formula	symmetry	case	method	remark	result
Zr-Zn compound Zr2Zn3	P4/mbm	neutral Zn vacancy defect (Vac_Zn) (4-fold site), 30-atom cell, Zr-rich	PBEsol	-	formation energy 1.93 eV
L10 AuCu	-	Au-site Hg (Hg_Au), 1 in 16	WC	doubtful: it relaxed to a cell whose proportions differ from the given one's by over 8%	density of states within about 0.4 eV of the Fermi level 0.282 states/eV per atom